DFT results

- V8Cr2Co (C2/m): r²SCAN average atomic basin volume of vanadium from Bader analysis 11.7 Å^3, average atomic basin volume of chromium from Bader analysis 13.7 Å^3, average atomic basin volume of cobalt from Bader analysis 15.9 Å^3
- MgFePd2 (P4/mmm): r²SCAN average atomic basin volume of magnesium from Bader analysis 5.7 Å^3, average atomic basin volume of iron from Bader analysis 10.9 Å^3, average atomic basin volume of palladium from Bader analysis 21.6 Å^3
- Y3NiTe (C2/m): r2SCAN+rVV10 average atomic basin volume of yttrium from Bader analysis 20.8 Å^3, average atomic basin volume of nickel from Bader analysis 25.9 Å^3, average atomic basin volume of tellurium from Bader analysis 40.0 Å^3
- Nb2Ni9Ga (P4/mmm): r²SCAN average atomic basin volume of niobium from Bader analysis 12.1 Å^3, average atomic basin volume of nickel from Bader analysis 11.7 Å^3, average atomic basin volume of gallium from Bader analysis 11.5 Å^3
- LiBa2B5O10 (P21/m): r²SCAN average atomic basin volume of lithium from Bader analysis 2.8 Å^3, average atomic basin volume of barium from Bader analysis 24.6 Å^3, average atomic basin volume of boron from Bader analysis 1.4 Å^3, average atomic basin volume of oxygen from Bader analysis 15.0 Å^3
- SrNi2Sn2O7 (I4/mmm): r2SCAN+U average atomic basin volume of strontium from Bader analysis 17.2 Å^3, average atomic basin volume of nickel from Bader analysis 8.7 Å^3, average atomic basin volume of tin from Bader analysis 9.3 Å^3, average atomic basin volume of oxygen from Bader analysis 12.8 Å^3
- Sr2Pd4GaGe3 (P-4m2): r²SCAN average atomic basin volume of strontium from Bader analysis 18.1 Å^3, average atomic basin volume of palladium from Bader analysis 21.8 Å^3, average atomic basin volume of gallium from Bader analysis 16.8 Å^3, average atomic basin volume of germanium from Bader analysis 19.2 Å^3
- RhIrIn4 (P4/mmm): r²SCAN average atomic basin volume of rhodium from Bader analysis 19.7 Å^3, average atomic basin volume of iridium from Bader analysis 23.0 Å^3, average atomic basin volume of indium from Bader analysis 21.2 Å^3
- OsO2 (P42/mnm): r²SCAN average atomic basin volume of osmium from Bader analysis 11.9 Å^3, average atomic basin volume of oxygen from Bader analysis 10.0 Å^3
- KLa2TaO6 (C2/m): r²SCAN average atomic basin volume of potassium from Bader analysis 18.2 Å^3, average atomic basin volume of lanthanum from Bader analysis 18.6 Å^3, average atomic basin volume of tantalum from Bader analysis 10.7 Å^3, average atomic basin volume of oxygen from Bader analysis 15.3 Å^3
- Rb3ZnH5 (I4/mcm): r²SCAN average atomic basin volume of rubidium from Bader analysis 29.1 Å^3, average atomic basin volume of zinc from Bader analysis 17.4 Å^3, average atomic basin volume of hydrogen from Bader analysis 14.7 Å^3
- KSr3Cu4Cl12 (R32): r2SCAN+U+rVV10 average atomic basin volume of potassium from Bader analysis 23.0 Å^3, average atomic basin volume of strontium from Bader analysis 19.1 Å^3, average atomic basin volume of copper from Bader analysis 18.8 Å^3, average atomic basin volume of chlorine from Bader analysis 35.9 Å^3
- coulsellite (Na3CaMg3AlF14): r²SCAN average atomic basin volume of sodium from Bader analysis 8.3 Å^3, average atomic basin volume of calcium from Bader analysis 11.7 Å^3, average atomic basin volume of magnesium from Bader analysis 4.4 Å^3, average atomic basin volume of aluminum from Bader analysis 3.0 Å^3, average atomic basin volume of fluorine from Bader analysis 14.7 Å^3
- ZrSb4O12 (I4/mmm): r²SCAN average atomic basin volume of zirconium from Bader analysis 9.8 Å^3, average atomic basin volume of antimony from Bader analysis 8.9 Å^3, average atomic basin volume of oxygen from Bader analysis 14.2 Å^3
- TiTa3(PO4)6 (P1): r2SCAN+U average atomic basin volume of titanium from Bader analysis 8.0 Å^3, average atomic basin volume of tantalum from Bader analysis 8.9 Å^3, average atomic basin volume of phosphorus from Bader analysis 2.8 Å^3, average atomic basin volume of oxygen from Bader analysis 16.4 Å^3
- CuNi2Se4 (Fd-3m): r²SCAN average atomic basin volume of copper from Bader analysis 14.8 Å^3, average atomic basin volume of nickel from Bader analysis 10.5 Å^3, average atomic basin volume of selenium from Bader analysis 23.0 Å^3
- C15H18O4S (P-1): r2SCAN+rVV10 average atomic basin volume of carbon from Bader analysis 9.5 Å^3, average atomic basin volume of hydrogen from Bader analysis 6.5 Å^3, average atomic basin volume of oxygen from Bader analysis 15.1 Å^3, average atomic basin volume of sulfur from Bader analysis 6.8 Å^3
- BaLa2S4 (Cmcm): r2SCAN+rVV10 average atomic basin volume of barium from Bader analysis 27.1 Å^3, average atomic basin volume of lanthanum from Bader analysis 21.4 Å^3, average atomic basin volume of sulfur from Bader analysis 33.4 Å^3
- TaNbMnFe (F-43m): r²SCAN average atomic basin volume of tantalum from Bader analysis 15.0 Å^3, average atomic basin volume of niobium from Bader analysis 14.0 Å^3, average atomic basin volume of manganese from Bader analysis 14.2 Å^3, average atomic basin volume of iron from Bader analysis 13.9 Å^3
- Na4FeAl3O8 (P1): r2SCAN+U average atomic basin volume of sodium from Bader analysis 8.7 Å^3, average atomic basin volume of iron from Bader analysis 9.8 Å^3, average atomic basin volume of aluminum from Bader analysis 3.6 Å^3, average atomic basin volume of oxygen from Bader analysis 18.3 Å^3
- Ba3Ti4O9 (C2): r2SCAN+U average atomic basin volume of barium from Bader analysis 22.2 Å^3, average atomic basin volume of titanium from Bader analysis 8.4 Å^3, average atomic basin volume of oxygen from Bader analysis 12.9 Å^3
- Pb(SeO3)2 (P21/c): r²SCAN average atomic basin volume of lead from Bader analysis 14.0 Å^3, average atomic basin volume of selenium from Bader analysis 16.6 Å^3, average atomic basin volume of oxygen from Bader analysis 16.3 Å^3
- Sc10Ga3Ge3 (P-62m): r²SCAN average atomic basin volume of scandium from Bader analysis 13.7 Å^3, average atomic basin volume of gallium from Bader analysis 31.6 Å^3, average atomic basin volume of germanium from Bader analysis 32.0 Å^3
- Li2ReO3 (R-3c): r²SCAN average atomic basin volume of lithium from Bader analysis 2.7 Å^3, average atomic basin volume of rhenium from Bader analysis 11.5 Å^3, average atomic basin volume of oxygen from Bader analysis 11.9 Å^3
- Mn4AuS8 (F-43m): r²SCAN average atomic basin volume of gold from Bader analysis 23.3 Å^3, average atomic basin volume of manganese from Bader analysis 9.5 Å^3, average atomic basin volume of sulfur from Bader analysis 23.1 Å^3
- ThPd5Cu2 (I4/mmm): r²SCAN average atomic basin volume of thorium from Bader analysis 18.6 Å^3, average atomic basin volume of palladium from Bader analysis 17.0 Å^3, average atomic basin volume of copper from Bader analysis 11.4 Å^3
- Ba2Ga3Al4Sn (P-4m2): r²SCAN average atomic basin volume of barium from Bader analysis 26.7 Å^3, average atomic basin volume of gallium from Bader analysis 28.5 Å^3, average atomic basin volume of aluminum from Bader analysis 16.5 Å^3, average atomic basin volume of tin from Bader analysis 33.0 Å^3
- La6CoAg2N (P21/c): r²SCAN average atomic basin volume of lanthanum from Bader analysis 27.4 Å^3, average atomic basin volume of cobalt from Bader analysis 24.8 Å^3, average atomic basin volume of silver from Bader analysis 36.4 Å^3, average atomic basin volume of nitrogen from Bader analysis 16.0 Å^3
- FeRh4Zn3 (Pmmm): r²SCAN average atomic basin volume of iron from Bader analysis 10.0 Å^3, average atomic basin volume of rhodium from Bader analysis 16.2 Å^3, average atomic basin volume of zinc from Bader analysis 10.5 Å^3
- Ir3Zn2Ga2 (R-3m): r²SCAN average atomic basin volume of iridium from Bader analysis 19.0 Å^3, average atomic basin volume of zinc from Bader analysis 12.5 Å^3, average atomic basin volume of gallium from Bader analysis 11.3 Å^3
- Ce2PmSm3N6 (C2/m): r²SCAN average atomic basin volume of cerium from Bader analysis 17.6 Å^3, average atomic basin volume of promethium from Bader analysis 17.0 Å^3, average atomic basin volume of samarium from Bader analysis 16.6 Å^3, average atomic basin volume of nitrogen from Bader analysis 15.5 Å^3
- ScZr3N (P21/c): r²SCAN average atomic basin volume of scandium from Bader analysis 15.3 Å^3, average atomic basin volume of zirconium from Bader analysis 23.4 Å^3, average atomic basin volume of nitrogen from Bader analysis 12.2 Å^3